[SevenNet-0 (machine-learned potential)] tetragonal BaSnHf2O6 (space group P4/mmm, No. 123), P = 10 GPa: volume = 13.8 Å³/atom